Relaxed structures from a DFT study of interstitial H at the Sb core of the 90° Shockley partial in GaSb (F-43m)

They can include metastable forms and reference structures, such as a clean host or a free molecule. Learned potentials proposed many of the starting structures, and made any amorphous part.

The host after the guest has left (288 Ga and 288 Sb atoms), relaxed in r2SCAN:
576
Lattice="21.2393 -21.3152 0.0118 23.7565 21.3152 -0.032 0 0 17.3492" pbc="T T T"
Sb 22.105 -18.206 0.021
Ga 24.583 -17.307 0.018
Sb 16.958 -14.652 0.01
Sb 24.475 -14.648 0.012
Ga 19.465 -13.759 0.014
Ga 26.943 -13.712 0.005
Sb 11.882 -11.107 0.015
Sb 19.438 -11.093 0.01
Sb 26.916 -11.069 0.002
Ga 21.947 -10.208 0.008
Sb 29.434 -7.553 -0.004
Sb 21.991 -7.545 0.01
Ga 16.984 -6.652 0.003
Ga 24.501 -6.652 0.007
Ga 31.929 -6.689 0.013
Ga 9.313 -6.624 0.013
Sb 9.222 -3.954 0.017
Sb 17.111 -3.988 -0.001
Sb 24.635 -3.99 0.011
Sb 31.984 -4.041 0.011
Ga 4.161 -3.1 0.018
Ga 19.663 -3.113 0.008
Ga 27.154 -3.091 0.006
Sb 20.018 -0.464 0.009
Ga 22.538 0.448 0.001
Ga 1.256 0.454 0.048
Sb 38.331 3.036 0.001
Sb 22.851 3.099 -0.002
Sb 15.514 3.23 0
Ga 33.085 3.905 0.025
Ga 25.374 4.006 -0.007
Ga 40.823 3.997 -0.008
Ga 17.991 4.051 0
Sb 33.096 6.603 -0.004
Sb 18.066 6.684 -0.003
Sb 25.499 6.667 -0.006
Ga 35.629 7.508 -0.012
Ga 20.552 7.559 -0.007
Ga 28.02 7.551 -0.009
Sb 13.119 10.198 -0.014
Sb 20.581 10.205 -0.011
Sb 28.065 10.217 -0.011
Ga 15.62 11.025 -0.001
Ga 23.067 11.106 -0.012
Ga 30.582 11.105 -0.009
Sb 15.604 13.653 0.015
Sb 23.034 13.762 -0.017
Sb 30.56 13.776 -0.016
Ga 25.525 14.657 -0.016
Sb 25.422 17.316 -0.02
Ga 34.496 -3.273 0.128
Sb 3.792 -0.442 0.105
Ga 8.598 0.436 0.079
Ga 14.942 0.67 0.339
Sb 35.025 -0.685 0.524
Ga 12.654 0.661 1.342
Sb 37.608 -0.68 1.946
Sb 13.232 -3.865 2.006
Sb 11.868 3.153 2.027
Sb 30.623 -11.086 2.149
Ga 13.176 -6.558 2.096
Ga 38.018 -3.291 2.129
Ga 15.859 -3.051 2.145
Ga 26.321 0.455 2.124
Sb 26.628 3.109 2.148
Ga 29.189 3.977 2.145
Ga 7.026 4.062 2.125
Ga 14.283 4.142 2.133
Sb 29.286 6.653 2.148
Ga 9.411 7.599 2.104
Sb 19.303 13.717 2.146
Ga 21.774 14.631 2.15
Sb 21.664 17.284 2.14
Ga 24.132 18.192 2.144
Sb 18.356 -18.212 2.19
Ga 20.847 -17.304 2.19
Sb 20.731 -14.648 2.182
Sb 28.181 -14.612 2.156
Ga 15.642 -13.81 2.18
Ga 23.225 -13.757 2.177
Sb 15.646 -11.117 2.171
Sb 23.196 -11.098 2.174
Ga 33.119 -10.26 2.166
Ga 10.625 -10.173 2.187
Ga 18.167 -10.216 2.181
Ga 25.687 -10.194 2.175
Sb 33.112 -7.631 2.178
Sb 10.639 -7.472 2.177
Sb 18.215 -7.54 2.188
Sb 25.729 -7.54 2.175
Ga 35.614 -6.861 2.217
Ga 20.743 -6.662 2.18
Ga 28.227 -6.652 2.168
Sb 5.465 -3.966 2.194
Sb 20.88 -3.996 2.189
Sb 28.346 -3.995 2.176
Ga 23.412 -3.095 2.177
Ga 30.852 -3.121 2.199
Ga 7.974 -3.023 2.229
Sb 31.223 -0.475 2.208
Sb 16.406 -0.432 2.243
Sb 23.755 -0.445 2.166
Ga 18.898 0.441 2.203
Ga 42.515 0.452 2.153
Sb 4.589 3.106 2.175
Sb 19.146 3.098 2.17
Ga 36.918 3.832 2.168
Ga 21.643 3.996 2.168
Sb 36.879 6.549 2.154
Sb 21.764 6.654 2.163
Sb 14.347 6.755 2.167
Ga 16.848 7.55 2.168
Ga 31.826 7.529 2.163
Ga 24.263 7.558 2.162
Sb 16.859 10.18 2.172
Sb 24.309 10.219 2.159
Sb 31.862 10.218 2.155
Ga 19.339 11.073 2.156
Ga 26.814 11.115 2.158
Sb 26.794 13.78 2.156
Ga 29.303 14.681 2.16
Sb 23.785 20.852 2.16
Sb 35.599 -4.254 2.288
Ga 5.091 0.462 2.257
Sb 34.274 3.036 2.255
Sb 7.679 -0.358 2.416
Ga 33.727 0.428 2.526
Sb 12.668 -0.38 3.872
Ga 12.078 -2.98 4.226
Ga 10.669 4.106 4.227
Sb 16.935 -14.691 4.346
Sb 24.474 -14.646 4.345
Ga 19.446 -13.784 4.349
Ga 26.954 -13.748 4.339
Sb 19.431 -11.117 4.344
Sb 26.917 -11.095 4.338
Ga 14.385 -10.176 4.33
Ga 21.941 -10.223 4.342
Ga 29.402 -10.206 4.324
Sb 21.992 -7.56 4.342
Sb 29.424 -7.562 4.337
Sb 14.411 -7.477 4.303
Ga 24.497 -6.652 4.34
Ga 31.919 -6.716 4.348
Sb 39.236 -4.105 4.322
Sb 24.635 -3.995 4.341
Ga 4.125 -3.116 4.349
Ga 19.623 -3.094 4.35
Ga 27.147 -3.092 4.342
Sb 41.254 -0.482 4.271
Sb 27.456 -0.441 4.331
Ga 38.644 0.332 4.295
Ga 1.244 0.455 4.338
Ga 29.975 0.469 4.333
Sb 38.26 2.998 4.331
Sb 15.435 3.101 4.278
Sb 22.864 3.1 4.332
Sb 30.402 3.107 4.343
Sb 8.198 3.227 4.326
Ga 17.923 3.978 4.332
Ga 25.39 4.003 4.323
Ga 40.775 3.954 4.321
Sb 18.038 6.632 4.337
Sb 10.649 6.737 4.256
Sb 25.514 6.669 4.324
Ga 20.528 7.527 4.331
Ga 35.613 7.486 4.329
Ga 13.125 7.599 4.334
Ga 28.037 7.562 4.32
Sb 13.118 10.222 4.334
Sb 20.564 10.181 4.327
Sb 28.089 10.237 4.321
Ga 15.628 11.019 4.35
Ga 23.052 11.088 4.327
Ga 30.612 11.145 4.325
Sb 23.018 13.746 4.322
Sb 30.624 13.834 4.321
Ga 18.068 14.575 4.32
Ga 25.509 14.641 4.321
Sb 25.395 17.299 4.315
Ga 20.423 18.189 4.306
Sb 22.114 -18.205 4.354
Ga 24.592 -17.3 4.353
Sb 11.878 -11.123 4.351
Ga 16.955 -6.619 4.353
Ga 9.393 -6.507 4.354
Sb 31.985 -4.077 4.367
Sb 17.05 -3.943 4.364
Sb 9.418 -3.793 4.358
Sb 3.758 -0.456 4.355
Sb 19.983 -0.444 4.421
Ga 15.152 0.427 4.394
Ga 22.532 0.447 4.357
Ga 32.989 3.968 4.4
Sb 33.06 6.641 4.356
Sb 15.613 13.638 4.371
Ga 34.461 -3.228 4.451
Sb 34.95 -0.649 4.632
Ga 8.792 0.661 4.684
Ga 11.073 0.65 5.694
Ga 42.493 0.431 6.446
Sb 11.821 3.141 6.375
Ga 9.42 7.58 6.442
Sb 18.338 -18.227 6.515
Ga 20.833 -17.319 6.519
Sb 20.723 -14.658 6.518
Sb 28.177 -14.607 6.522
Ga 15.624 -13.826 6.508
Ga 23.22 -13.766 6.515
Sb 15.638 -11.132 6.492
Sb 23.189 -11.105 6.512
Sb 30.626 -11.098 6.485
Ga 10.621 -10.181 6.518
Ga 18.161 -10.234 6.507
Ga 25.681 -10.2 6.503
Ga 33.113 -10.246 6.51
Sb 18.216 -7.561 6.503
Sb 33.112 -7.621 6.518
Sb 10.637 -7.481 6.519
Sb 25.719 -7.545 6.509
Ga 20.741 -6.675 6.506
Ga 28.216 -6.654 6.505
Ga 13.17 -6.564 6.491
Sb 5.438 -3.999 6.507
Sb 20.877 -4.012 6.503
Sb 28.327 -4.001 6.516
Sb 13.221 -3.868 6.479
Ga 38.021 -3.233 6.495
Ga 23.405 -3.108 6.504
Ga 30.828 -3.121 6.526
Ga 7.936 -3.05 6.506
Sb 37.551 -0.64 6.491
Sb 23.739 -0.457 6.51
Sb 31.13 -0.476 6.513
Ga 26.246 0.472 6.492
Sb 4.585 3.118 6.511
Sb 19.123 3.085 6.506
Sb 26.602 3.119 6.504
Ga 36.869 3.795 6.511
Ga 14.306 4.006 6.464
Ga 21.634 3.979 6.497
Ga 29.149 4.012 6.508
Ga 7.035 4.071 6.521
Sb 36.863 6.522 6.495
Sb 21.76 6.642 6.499
Sb 14.329 6.656 6.484
Sb 29.27 6.676 6.503
Ga 16.82 7.519 6.506
Ga 24.263 7.541 6.495
Ga 31.807 7.549 6.524
Sb 16.848 10.159 6.521
Sb 24.306 10.204 6.493
Sb 31.853 10.23 6.505
Ga 19.331 11.057 6.497
Ga 26.811 11.096 6.491
Sb 19.301 13.703 6.492
Sb 26.783 13.76 6.487
Ga 21.769 14.634 6.489
Ga 29.289 14.654 6.485
Sb 21.665 17.291 6.48
Ga 24.135 18.201 6.485
Sb 23.808 20.864 6.482
Ga 35.61 -6.833 6.55
Sb 35.605 -4.226 6.593
Ga 15.813 -3.015 6.555
Sb 7.342 -0.432 6.612
Ga 18.674 0.443 6.584
Ga 4.863 0.456 6.555
Sb 34.227 2.976 6.554
Sb 16.071 -0.353 6.738
Ga 33.669 0.33 6.695
Sb 11.069 -0.412 8.205
Sb 14.441 -7.532 8.637
Ga 11.726 -3.009 8.552
Sb 41.337 -0.49 8.628
Ga 38.806 0.349 8.632
Ga 29.905 0.463 8.632
Ga 40.778 3.976 8.647
Ga 10.685 4.089 8.56
Sb 10.641 6.718 8.61
Ga 13.129 7.561 8.647
Ga 20.411 18.17 8.649
Sb 22.107 -18.211 8.688
Ga 24.583 -17.31 8.688
Sb 16.937 -14.673 8.678
Sb 24.474 -14.652 8.683
Ga 19.447 -13.772 8.683
Ga 26.941 -13.716 8.677
Sb 11.872 -11.126 8.688
Sb 19.426 -11.106 8.682
Sb 26.911 -11.074 8.675
Ga 14.391 -10.217 8.663
Ga 21.935 -10.218 8.679
Ga 29.404 -10.205 8.654
Sb 21.977 -7.556 8.682
Sb 29.424 -7.562 8.668
Ga 16.977 -6.66 8.674
Ga 24.484 -6.66 8.678
Ga 31.916 -6.708 8.681
Ga 9.312 -6.625 8.688
Sb 31.98 -4.068 8.692
Sb 39.22 -4.113 8.672
Sb 9.223 -3.955 8.692
Sb 17.105 -3.994 8.671
Sb 24.606 -4.001 8.682
Ga 4.16 -3.102 8.69
Ga 19.656 -3.119 8.678
Ga 27.113 -3.096 8.674
Sb 20.008 -0.469 8.677
Sb 27.394 -0.442 8.676
Ga 1.249 0.448 8.71
Ga 22.521 0.449 8.665
Sb 38.285 2.992 8.658
Sb 8.262 3.114 8.659
Sb 22.849 3.098 8.674
Sb 30.383 3.094 8.678
Sb 15.518 3.231 8.675
Ga 32.986 3.918 8.716
Ga 17.997 4.048 8.675
Ga 25.372 4.005 8.676
Sb 33.058 6.608 8.694
Sb 18.07 6.681 8.676
Sb 25.499 6.665 8.672
Ga 35.601 7.482 8.66
Ga 20.555 7.558 8.669
Ga 28.02 7.551 8.677
Sb 13.122 10.189 8.651
Sb 20.581 10.205 8.668
Sb 28.064 10.217 8.67
Ga 15.615 11.038 8.69
Ga 23.069 11.103 8.662
Ga 30.582 11.1 8.679
Sb 15.589 13.668 8.72
Sb 23.032 13.759 8.657
Sb 30.56 13.772 8.665
Ga 18.059 14.569 8.661
Ga 25.524 14.654 8.657
Sb 25.421 17.313 8.651
Ga 34.464 -3.232 8.756
Sb 3.787 -0.445 8.774
Ga 8.6 0.435 8.753
Sb 34.875 -0.636 8.887
Ga 14.95 0.669 9.012
Ga 12.66 0.661 10.015
Sb 13.233 -3.867 10.679
Sb 37.515 -0.581 10.712
Sb 11.87 3.152 10.702
Sb 18.352 -18.212 10.839
Ga 20.842 -17.307 10.85
Sb 20.729 -14.651 10.848
Sb 28.182 -14.614 10.828
Ga 15.632 -13.819 10.849
Ga 23.222 -13.762 10.847
Sb 15.64 -11.125 10.842
Sb 23.188 -11.104 10.845
Sb 30.628 -11.088 10.818
Ga 33.131 -10.271 10.83
Ga 25.679 -10.204 10.847
Sb 25.711 -7.551 10.845
Sb 33.125 -7.646 10.831
Ga 28.207 -6.669 10.835
Ga 13.175 -6.561 10.768
Sb 28.306 -4.016 10.837
Ga 38.03 -3.16 10.828
Ga 15.86 -3.053 10.82
Ga 30.8 -3.141 10.847
Sb 31.06 -0.487 10.787
Ga 26.196 0.469 10.843
Ga 42.517 0.452 10.794
Sb 4.589 3.105 10.846
Sb 19.148 3.093 10.846
Sb 26.603 3.111 10.85
Ga 36.903 3.814 10.826
Ga 21.643 3.991 10.847
Ga 7.027 4.061 10.797
Ga 14.285 4.143 10.807
Sb 36.867 6.535 10.823
Sb 21.766 6.649 10.839
Sb 29.276 6.659 10.85
Sb 14.348 6.756 10.841
Ga 9.414 7.597 10.775
Ga 16.849 7.55 10.845
Ga 24.264 7.556 10.841
Sb 24.31 10.218 10.835
Sb 31.862 10.206 10.849
Ga 19.339 11.076 10.839
Ga 26.814 11.116 10.837
Sb 19.301 13.72 10.835
Sb 26.795 13.781 10.831
Ga 21.774 14.631 10.825
Ga 29.303 14.684 10.837
Sb 21.667 17.283 10.815
Ga 24.134 18.19 10.816
Sb 23.787 20.849 10.823
Ga 10.622 -10.178 10.86
Ga 18.161 -10.222 10.853
Sb 10.638 -7.475 10.85
Sb 18.207 -7.546 10.861
Ga 35.596 -6.761 10.905
Ga 20.734 -6.668 10.854
Sb 5.465 -3.964 10.867
Sb 20.863 -4.003 10.864
Ga 23.39 -3.102 10.852
Ga 7.975 -3.023 10.902
Sb 16.409 -0.434 10.92
Sb 23.673 -0.446 10.865
Ga 18.904 0.436 10.882
Ga 5.09 0.461 10.925
Sb 34.262 2.96 10.888
Ga 29.167 3.989 10.862
Ga 31.825 7.512 10.875
Sb 16.859 10.182 10.853
Sb 35.588 -4.132 10.955
Ga 33.599 0.333 11.008
Sb 7.678 -0.357 11.089
Sb 12.67 -0.38 12.547
Ga 38.791 0.429 12.83
Ga 12.08 -2.98 12.901
Ga 29.9 0.428 12.949
Ga 10.669 4.109 12.901
Sb 10.65 6.74 12.93
Sb 22.107 -18.204 13.021
Ga 24.586 -17.306 13.024
Sb 16.96 -14.66 13.013
Sb 24.467 -14.654 13.017
Ga 19.466 -13.767 13.017
Ga 26.947 -13.764 13.011
Sb 11.878 -11.122 13.023
Sb 19.439 -11.104 13.016
Sb 26.901 -11.117 13.01
Ga 14.388 -10.174 13.001
Ga 21.946 -10.219 13.015
Ga 29.386 -10.245 12.994
Sb 21.988 -7.558 13.016
Sb 29.386 -7.612 13.002
Sb 14.411 -7.476 12.977
Ga 31.886 -6.832 12.997
Ga 24.491 -6.657 13.013
Ga 16.956 -6.619 13.028
Ga 9.395 -6.506 13.028
Sb 31.896 -4.217 12.99
Sb 39.227 -4.065 13.001
Sb 24.616 -4 13.014
Sb 17.048 -3.944 13.041
Sb 9.419 -3.792 13.032
Ga 4.128 -3.112 13.022
Ga 19.622 -3.096 13.032
Ga 27.122 -3.104 13.006
Sb 3.76 -0.452 13.025
Sb 27.395 -0.451 13.002
Sb 41.333 -0.468 12.953
Ga 1.247 0.459 13.002
Sb 15.433 3.101 12.954
Sb 22.856 3.1 13.019
Sb 30.428 3.056 13.026
Sb 38.317 3.065 12.982
Sb 8.197 3.23 13.001
Ga 17.922 3.972 13.007
Ga 25.379 4.01 13.017
Ga 40.822 3.993 12.976
Sb 18.039 6.626 13.009
Sb 25.51 6.674 13.01
Ga 20.528 7.522 13.005
Ga 35.621 7.488 12.998
Ga 13.127 7.603 13.009
Ga 28.031 7.572 13.01
Sb 13.119 10.227 13.01
Sb 20.568 10.175 13.001
Sb 28.088 10.244 13.004
Ga 15.623 11.045 13.019
Ga 23.053 11.089 13.002
Ga 30.612 11.149 13.006
Sb 15.605 13.673 13.034
Sb 23.022 13.747 12.995
Sb 30.625 13.838 12.999
Ga 18.063 14.605 13.002
Ga 25.511 14.644 12.995
Sb 25.399 17.302 12.988
Ga 20.429 18.192 12.981
Ga 34.322 -3.286 13.134
Sb 19.97 -0.446 13.116
Ga 15.153 0.427 13.07
Ga 22.51 0.45 13.071
Ga 33.065 3.856 13.08
Sb 33.087 6.567 13.051
Ga 8.79 0.664 13.357
Sb 33.851 -0.687 13.564
Ga 11.071 0.65 14.367
Sb 31.241 -0.648 14.95
Ga 30.779 -3.243 15.146
Ga 37.982 -3.159 15.149
Sb 37.75 -0.489 15.058
Ga 42.545 0.458 15.125
Sb 11.819 3.142 15.05
Ga 14.303 4.009 15.14
Ga 9.421 7.582 15.119
Sb 18.35 -18.209 15.189
Ga 20.843 -17.311 15.194
Sb 20.728 -14.652 15.192
Sb 28.177 -14.606 15.197
Ga 15.691 -13.758 15.182
Ga 23.223 -13.767 15.19
Sb 15.669 -11.083 15.168
Sb 23.186 -11.108 15.187
Sb 30.63 -11.094 15.161
Ga 10.624 -10.179 15.191
Ga 18.187 -10.205 15.183
Ga 25.676 -10.213 15.178
Ga 33.12 -10.239 15.191
Sb 25.706 -7.561 15.182
Sb 33.117 -7.612 15.194
Sb 10.638 -7.479 15.194
Sb 18.23 -7.539 15.18
Ga 35.613 -6.796 15.216
Ga 20.755 -6.662 15.184
Ga 28.202 -6.694 15.176
Ga 13.171 -6.563 15.166
Sb 5.438 -3.992 15.181
Sb 20.888 -4.002 15.184
Sb 28.282 -4.048 15.179
Sb 13.22 -3.868 15.155
Ga 23.417 -3.102 15.189
Ga 7.937 -3.047 15.18
Ga 15.813 -3.015 15.233
Sb 23.767 -0.454 15.207
Ga 4.86 0.459 15.231
Ga 26.286 0.469 15.2
Sb 4.58 3.12 15.186
Sb 19.117 3.083 15.184
Sb 26.62 3.118 15.183
Ga 21.626 3.981 15.179
Ga 29.176 3.995 15.169
Ga 37.036 3.963 15.182
Ga 7.032 4.072 15.196
Sb 21.756 6.642 15.176
Sb 36.941 6.638 15.168
Sb 14.326 6.66 15.161
Sb 29.281 6.665 15.176
Ga 16.819 7.518 15.173
Ga 24.256 7.548 15.173
Ga 31.822 7.532 15.188
Sb 16.849 10.158 15.179
Sb 24.304 10.209 15.17
Sb 31.861 10.219 15.174
Ga 19.332 11.055 15.165
Ga 26.808 11.105 15.168
Sb 19.309 13.701 15.153
Sb 26.783 13.767 15.162
Ga 21.776 14.637 15.162
Ga 29.288 14.662 15.158
Sb 21.676 17.294 15.153
Ga 24.146 18.203 15.16
Sb 23.841 20.869 15.159
Sb 35.584 -4.17 15.255
Sb 7.34 -0.429 15.286
Ga 18.665 0.442 15.272
Sb 34.515 3.033 15.257
Sb 16.065 -0.353 15.419
Ga 35.287 0.452 15.464
Sb 11.067 -0.411 16.878
Ga 11.724 -3.008 17.227
Ga 10.682 4.091 17.235
Ga 14.403 -10.203 17.342
Ga 29.409 -10.198 17.331
Sb 14.447 -7.521 17.314
Sb 39.226 -4.105 17.293
Sb 27.601 -0.453 17.3
Sb 41.396 -0.472 17.307
Ga 30.217 0.441 17.283
Ga 38.894 0.399 17.252
Sb 8.259 3.115 17.335
Sb 30.48 3.096 17.312
Sb 10.64 6.721 17.287
Ga 13.126 7.567 17.326
Ga 18.069 14.571 17.313
Ga 20.42 18.178 17.318
